First-principles data

compound & symmetry & case & theory & result \\
\hline
Hf3ZrFe4(110) surface & #123 & 8.8 Å thick & PBEsol & net magnetic moment μ 0.2 μB/atom \\
Zr2TiSiO8 & #35 & substitutional hafnium on the titanium site, 1 out of 4 & HSE06 & calculated width of the largest electronic gap close to EF 3.901 eV; calculated HOMO-LUMO energy gap ΔEHL 3.901 eV \\